First-principles data

Compound; Space group; System; Functional; Remark; Result
FeZn₆; Fm3̄m; Fe-site Mn, 1 out of 4; PBEsol; -; "a 7.339 angstrom; doped-site bond distance d_avg, averaged over the 12 nearest neighbours 2.599 angstrom; per-atom volume change ΔV/V_0 0.260 %"
Ti₄SiC₂S; P6̄m2; -; r²SCAN; -; "a 3.128 angstrom; c-axis length 11.99 angstrom"
AcLaS₄; Cm; (010)-oriented surface, t_film = 10.3 Å; SCAN; -; calculated smallest valence-to-conduction band gap at the same k-point 2.342 eV
ThCr2Si2-type TbFe₂Ge₂; -; (100)-oriented surface, t_film = 5.9 Å; HSEsol; -; E_vac − E_F 4.1 eV
SrCo₅P₂; Immm; -; r²SCAN; -; "electronic DOS in a window of about ±0.4 eV centered on the Fermi energy 1.060 states/eV per atom; G_H 89.46 GPa; Young's modulus (Voigt–Reuss–Hill average) 224.7 GPa; Voigt-Reuss-Hill Poisson ratio ν_VRH 0.256; longitudinal sound speed in the polycrystalline material 6.189 km/s; polycrystalline shear wave velocity 3.546 km/s"
Co2Pt; -; (001) film, about 11 Å thick; WC; -; E_vac − E_F 4.8 eV
Mg3RhPt2In3; P31m; neutral Pt-on-Rh antisite, 54-atom cell, from the pure elements; SCAN+rVV10; doubtful: it includes the strain energy of another functional's geometry; ΔE_f -0.5 eV
TiTaNbRh; F4̄3m; -; PBEsol+DMFT; -; "maximum PM-phase persistent d-shell moment 0.190 μ_B; max. d-shell μ_inst 1.732 μ_B; m*/m_band 1.122"
NaPdTl₂F₆; I4/mmm; (100)-oriented surface, t_film = 11.9 Å; BEEF-vdW; -; electronic DOS in a window of about ±0.2 eV centered on the Fermi energy 0.506 states/eV per atom
Sr₂IrPt₃Ge₄; C222; Sr-site Ba, 1 out of 6; vdW-DF2; -; electronic DOS in a window of about ±0.4 eV centered on the Fermi energy 0.485 states/eV per atom
TiMoSi; P6̄2m; -; r²SCAN; -; volume per atom 15 Å^3/atom
HfTi₂Si₂; P4/mbm; (100)-oriented surface, t_film = 10.3 Å; LDA; doubtful: it includes the strain energy of another functional's geometry; surface energy σ 2.7 J/m^2
PtCuAl₂; Fm3̄m; neutral Pt-on-Cu antisite defect, pure-element reservoirs, 32-atom supercell; r²SCAN; -; ΔE_f -1.2 eV
Pt2NiAl3; R3m; neutral Pt vacancy (next to 5 Al and 3 Ni), 24-atom cell; AM05; -; electronic DOS in a window of about ±0.4 eV centered on the Fermi energy 0.549 states/eV per atom
Ti3MoZn2; Cmmm; -; HSE06; -; calculated bandgap 0.0 eV
ScZnIn; P63mc; neutral Sc vacancy, 36-atom cell; r²SCAN; -; electronic DOS in a window of about ±0.4 eV centered on the Fermi energy 0.416 states/eV per atom
TiTaNbIr; F4̄3m; (110)-oriented surface, t_film = 8.9 Å; PBEsol; -; surface energy σ 2.7 J/m^2
Ti₂Ag₅; I4/mmm; -; PBEsol; -; formation energy per atom 0.0 eV atom⁻¹
Ga2Al2B3As7; I-4m2; S substituting for As (site 1 of 4), 7.14% S; DD-r2SCANH; doubtful: a hybrid seldom loses a moment, so this one has probably kept a false state from its start; "calculated maximum gap around the Fermi energy 0.849 eV; calculated energy separation between the highest filled and lowest empty states 0.000 eV; total spin magnetic moment of the cell 0.000 μ_B; largest local spin magnetic moment μ_spin 0.000 μ_B"
RbAg₃Se₂; C2/m; (110)-oriented surface, t_film = 8.3 Å; SCAN+rVV10; -; electron affinity (EA) 2.7 eV
SrGe2I3Br3; Cm; -; MS2; doubtful: it includes the strain energy of another functional's geometry; formation energy per atom -1.0 eV atom⁻¹
AuAg₁₄Zn; Amm2; neutral Ag vacancy (site 5 of 7), pure-element reservoirs, 32-atom supercell; HSE06; doubtful: it includes the strain energy of another functional's geometry; ΔE_f 0.7 eV
Zr4InN3; P63/mmc; neutral N vacancy (site 1 of 2), 48-atom cell; r²SCAN; -; electronic DOS in a window of about ±0.4 eV centered on the Fermi energy 0.321 states/eV per atom
Cd₅Se₃Te₂; Cm; Te-site P (site 1 of 2), 1 out of 6; PET-OMat-S (machine-learned potential); -; ΔE_sub 1.2 eV